DFT results

In-doped rutile TiO$_2$ with 4 In replacing Ti and 2 O vacancies per 8 formula units, lowest arrangement found, stress-free, space group Imma, the ideal rutile cell's axes a ≤ b / DFT (LDA) (remark: the same calculation in PBEsol on the r2SCAN+rVV10 structure missed its lab check; the rutile cell is probably only metastable) / optical permittivity along a 4.69 / optical permittivity along b 4.69 / optical permittivity along c 5.37
adatom of O on free-standing puckered monolayer GeS / hybrid DFT (HSE06) (remark: the same atoms are lower as another defect; such sites, shapes and spins missed their lab check) / height of the O atom above the sheet's outer atomic plane (charge +1) 0.76 Å / Bader charge of the O atom (charge +1) -1.27 e / net spin moment (charge 0) 0.0 μB / distance from the O atom to its nearest neighbour, Ge (charge 0) 1.74 Å / Bader charge of the O atom (charge 0) -1.31 e / net spin moment (charge -1) 1 μB
scandium-doped GaN, hexagonal BN-like polymorph with planarity enforced, 16.7% cation-site doping, clamped to the wurtzite phase's (0001) plane at +3% biaxial strain, one quasi-random Ga40Sc8N48 cell / DFT (r2SCAN) (remark: the same calculation in HSE06 missed its lab check) / calculated band gap (counting any defect levels) 2.03 eV
the reaction Ru(chd)(CO)2* → Ru(chd)(CO)* + CO* on Al-terminated RuAl(100), chd: 1,3-cyclohexadiene / harmonic transition-state theory on rev-vdW-DF2 (remark: this method missed its lab check on barriers) / log10 of the forward rate constant in s⁻¹ (200 °C) -3.4 / log10 of the forward rate constant in s⁻¹ (300 °C) -0.6 / log10 of the forward rate constant in s⁻¹ (400 °C) 1.4 / log10 of the backward rate constant in s⁻¹ (300 °C, per site at unit coverages) 2.9
Al substituting for Co at the coincidence interface of CoAl(110) with Si-terminated 3C-SiC(111), one antisite atom per 0.90 nm², matched at 8:11 surface cells, rotated by 12.4°, SiC strained by 3.1% and -3.3% / RPBE (remark: the same calculation in r2SCAN missed its lab check; an idealized interface, with no sites tried inside the SiC; the host has moments that may be an artifact; the interface was relaxed in a higher electronic state; includes a transfer of charge that parted faces wouldn't have) / Rice-Wang change in the work of separation per antisite atom (negative if embrittling) (antisite atom on the SiC fracture surface) -1.27 eV
gas-phase reaction B(OiPr)3 + H2O → B(OH)(OiPr)2 + iPrOH / r2SCAN-D4//PBE0-D3(BJ) (remark: not checked against measurements) / reaction enthalpy at 298 K 6.1 kJ/mol
formation of Si(CH$_2$)(CH$_3$)$_3$ and H$_2$O from Si(CH$_3$)$_4$ and OH via gas-phase abstraction / PW6B95-D3(BJ)//ωB97X-D3(BJ) (remark: the same calculation in ωB97M-V missed its lab check on activation energies) / activation enthalpy at 298 K (from separated reactants, doublet path) -9.8 kJ/mol
Al self-adatom at a close-packed step on Al(100) / transition-state theory on r2SCAN+rVV10 (remark: this method missed its lab check on barriers) / rate per path of hopping on the terrace (25 °C) 190 s⁻¹ / rate per path of hopping on the terrace (100 °C) 26000 s⁻¹ / rate per path of hopping on the terrace (250 °C) 7.1e+06 s⁻¹ / rate per path of hopping on the terrace (400 °C) 1.6e+08 s⁻¹
BaSi$_2$ in P6/mmm, r2SCAN structure / hybrid DFT (HSE06) (remark: the lattice has imaginary phonons at 295 K in one or more functionals) / ballistic conductance per area (across the (0001) plane) 0.331 ×10¹⁵ S/m² / ballistic conductance per area (across the (10-10) plane) 0.691 ×10¹⁵ S/m² / ballistic conductance per area (across the (11-20) plane) 0.695 ×10¹⁵ S/m² / ballistic conductance per area (across the (10-11) plane) 0.600 ×10¹⁵ S/m²
gas-phase dissociation TiCp(OMe)⁺ → TiCp + OCH3⁺ (rearranged) / ωB97M-V//ωB97X-D3(BJ) (remark: not checked against measurements; a ground state's spin is unsure) / dissociation energy at 0 K 6.21 eV
Ag segregant at the Ti-terminated Cu(111)/TiN(111) coincidence interface, one solute atom per 0.66 nm², matched at 4:3 surface cells, rotated by 30°, TiN strained by -2.4% and -2.4% / DFT (r2SCAN) (remark: not checked against measurements; an idealized interface, with no sites tried inside the TiN; the conductor would break within itself first) / free-surface segregation energy from a substitutional site in bulk Cu (negative if bound) (solute on the Cu fracture surface) -0.58 eV
isolated slab with 5 metal-atom layers built from bulk P42/nmc ZrO$_2$ in the (101) orientation, indexed on a 3.6 × 3.6 × 5.2 Å cell, with 5 H2O taken up on each face per 45 Å² cell / PBEsol on r2SCAN+rVV10 geometries (remark: not checked against measurements) / energy relative to the bulk monoclinic (P21/c) phase and free H2O at 0 K -91.3 meV per cation / energy of the crystal that it was cut from relative to the bulk monoclinic (P21/c) phase 78.7 meV per cation
amorphous Ga-Zn oxide (Ga:Zn = 1:1), O atom (bonded to 2 Ga and 2 Zn at 1.86 to 2.22 Å), defect-free, quenched sample 2 / HSE06 on r2SCAN geometries (remark: such values missed their lab check; a learned potential made the glass) / quadrupole coupling C_Q of ¹⁷O -3.55 MHz
gaseous PCl⁻, doublet, anion of: phosphorus monochloride / ωB97X-D3(BJ) / P-Cl distance 2.153 Å
a single Fe adatom on Cu(111) / r2SCAN+rVV10 (remark: this method missed its lab check on barriers) / hopping diffusion barrier in the easiest direction 0.054 eV
amorphous InGaZnO4 (cooled at 3 K/ps), Ga atom (bonded to 4 O; 3.77 Å from the defect) at an O vacancy (charge 0; the missing O was bonded to 1 In, 1 Ga and 2 Zn; nearest metals In at 1.5 Å, Ga at 1.8 Å, Zn at 2.2 Å, Zn at 2.7 Å and Ga at 3.5 Å) / LAK on r2SCAN geometries (remark: such values missed their lab check; a learned potential made the glass; includes a lasting rearrangement of the glass) / quadrupole coupling C_Q of ⁷¹Ga 15.9 MHz
S⁻ formation from gas-phase MgS⁻ by Mg atom loss / ωB97M-V//ωB97X-D3(BJ) (remark: not checked against measurements) / dissociation energy at 0 K 1.85 eV
intralayer interstitial C in free-standing monolayer MoSe$_2$ (2H phase) / hybrid DFT (HSE06) (remark: the same atoms are lower as another defect; not checked against measurements) / binding energy of the free neutral atom to the sheet (positive if bound) 3.82 eV
CaPd$_5$ in P6/mmm / LAK (remark: not checked against measurements) / Fermi surface area summed over both spins 30.9 Å⁻² / mean Fermi velocity 4.89 ×10⁵ m/s / density of states at the Fermi level 0.889 states/(eV atom)
single nitrogen atom on a pristine suspended single-layer 1H-WS$_2$ membrane / rev-vdW-DF2 on r2SCAN+rVV10 geometries (remark: barely checked against measurements; a lower state that displaces an atom of the sheet isn't counted) / binding energy (at its deepest site, against the free atom, positive if bound) 1.50 eV / energy relative to ½ N2 (at its deepest site) 3.61 eV
wurtzite BeO in P6$_3$mc, migration of the N$_{\mathrm{O}}$–Va$_{\mathrm{O}}$ pair, path: the lowest for long-range travel within one plane, charge +1 / DFT (r2SCAN) (remark: a rival form or path lies close; not checked against measurements) / migration volume (positive if pressure raises the barrier) 1.3 Å³ / slope of the migration barrier with tensile biaxial strain in the (001) plane 19 meV/% / slope of the migration barrier with tensile strain under uniaxial stress along [100] (minimum over orientations) -39 meV/% / slope of the migration barrier with tensile strain under uniaxial stress along [100] (maximum over orientations) 98 meV/%
gas-phase reaction Hf(CH3)2Cp2 + SiH(OSiH3)3 → Hf(Si(OSiH3)3)(CH3)Cp2 + CH4, second reactant: a molecular model of a hydride; surface modeled: silica / PW6B95-D3(BJ)//ωB97X-D3(BJ) (remark: not checked against measurements) / reaction enthalpy at 298 K -44.1 kJ/mol
the gas-phase dissociation Co(MeCp)(CO)2 → Co(CO)2 + MeCp / r2SCAN-D4//ωB97X-D3(BJ) (remark: not checked against measurements) / bond dissociation energy at 0 K 3.75 eV
electron-attachment-induced fragmentation of vapor-phase SiF$_2$Br into SiFBr⁻ and neutral F / r2SCAN-D4//ωB97X-D3(BJ) (remark: not checked against measurements) / thermochemical threshold energy at 0 K 3.76 eV
TiN(100) (bare) versus OH-terminated a-SiO$_2$ at 4.1 per nm², initial uptake of bis(ethylbenzene)molybdenum after the inhibitor bis(dimethylamino)dimethylsilane (100 Pa; a layer with a one-molecule gap in each cell wherever it stays), precursor at 10 Pa / transition-state theory on optB88-vdW//r2SCAN+rVV10 (no better than guessing on published processes) (remark: r2SCAN+rVV10 missed its lab check on sticking probabilities; first steps on ideal surfaces, not a film's selectivity; one patch of a glass that a learned potential made; the slab has a lower form; this approach missed its lab check on selectivity; uptake on SiO2 is rough; uptake on TiN(100) is rough) / log10 of the uptake rate on TiN(100) over that on SiO2 (150 °C) 21.1 / log10 of the uptake rate on TiN(100) over that on SiO2 (250 °C) 18.2 / log10 of the uptake rate on TiN(100) over that on SiO2 (350 °C) 12.4
gaseous NbCl2⁺, triplet, cation of: niobium dichloride / ωB97X-D3(BJ) / Hirshfeld charge on the Nb atom 1.01 e / Hirshfeld charge on each Cl atom -0.01 e / Hirshfeld spin population on the Nb atom 1.95 / Hirshfeld spin population on each Cl atom 0.02
Si nitride Si-N bond cleavage by OH⁻ (Si(NH$_2$)(OH)$_2$-NH$_2$ cluster, aqueous phase), 3 further explicit waters, etchant at 1 mol/L, associative path / ωB97M-V/SMD//B3LYP-D4 (remark: this method missed its lab check) / electronic energy of the product complex relative to the separated reactants -118.3 kJ/mol
TiSi$_2$ in Fddd, vacancy-mediated molybdenum diffusion, on Ti's site, paired with a vacancy of Ti, axes a < b < c, rich limits set by the pure elements or spontaneous vacancies, ignoring other compounds / PBEsol on r2SCAN geometries (remark: the same calculation in r2SCAN missed its lab check; diffusion in real samples may be far faster) / activation energy of diffusion with equilibrium vacancies (Ti-rich) 9.25 eV / activation energy of diffusion with equilibrium vacancies (Si-rich) 7.24 eV
isolated neutral Li–Fe atom pair, lowest electronic state found, positive if the Fe end is positive / scalar-relativistic r2SCAN / dipole moment (0.7 Å apart) 2.45 D / dipole moment (0.8 Å apart) 2.17 D / dipole moment (0.9 Å apart) 1.81 D / dipole moment (1 Å apart) 1.39 D / dipole moment (1.1 Å apart) -1.72 D / dipole moment (1.2 Å apart) -1.68 D
step in which adsorbed CHCHCCHO and adsorbed O react to give adsorbed CHCHCCO and adsorbed OH on Ru(10$\bar{1}$5) / RPBE//rev-vdW-DF2 (remark: not checked against measurements) / reaction energy (each species adsorbed separately) 0.24 eV
ordered Hf$_{0.5}$Zr$_{0.5}$O$_2$ in Pc, defect pair of an oxygen interstitial and an interstitial hydrogen atom, polar orthorhombic phase, Hf and Zr in alternate (001) planes, charge 0, spin 1/2, about C1 symmetry, nucleus: O with 1 H at 0.99 Å, 1 Hf at 2.14 Å and 2 Zr at 2.22 to 2.39 Å, part of the defect, 2.3 Å from the atom with the most spin / DD-PBE0 on HSE06 geometries (remark: this charge is never the stable one) / isotropic ¹⁷O hyperfine coupling a -10.2 MHz / axial ¹⁷O hyperfine coupling b (A∥ = a + 2b) -3.08 MHz / quadrupole coupling eQVzz/h of ¹⁷O -4.50 MHz / net spin on the atom (in its Voronoi cell) 0.015 electrons
[AuI$_3$]2− in water, trigonal planar, singlet / ωB97M-V/SMD//B3LYP-D4 with no outer waters / HOMO energy -7.361 eV / LUMO energy (may be a diffuse state) 0.714 eV / continuum solvation energy -644.2 kJ/mol / dipole moment (about the center of mass) 2.42 D